Simulation summary

Q: What does r2SCAN give for the (110) surface of Cs3AlO3 (P21/c) (ending in Cs over Cs, O (out of CsO), CsO, Cs, AlO, O, AlO, Cs, O (out of CsO) and CsO, from the bulk band edges)?
A: The conduction band minimum below the vacuum level is -0.39 eV.

Q: What does r2SCAN with HSE06 band edges give for the point defect V_{Mo} in Ba2ZnMoO6 (Fm-3m)?
A: The number of unpaired electrons in the -2 charge state is 0.00 and the number of unpaired electrons in the -6 charge state is 0.00.

Task: estimate the RPA+ on HSE06's orbitals result for diffusion of interstitial In in SiC (3C, charge state +3) (remark: this method missed its lab check).
Answer: energy barrier for migration in three dimensions 3.59 eV

Q: What does r2SCAN with HSE06 band edges give for the point defect V_{O} in monoclinic InNbO4 (at (x, y, z) = (0.24, 0.12, 0.6), Wyckoff 4g) (remark: further charges may be stable)?
A: The (2+/0) charge transition level above the VBM is 3.27 eV, the (2+/0) charge transition level below the CBM is 1.53 eV, the (0/-) charge transition level above the VBM is 4.09 eV, the (0/-) charge transition level below the CBM is 0.71 eV, the (-/2-) charge transition level above the VBM is 4.67 eV and the (-/2-) charge transition level below the CBM is 0.14 eV.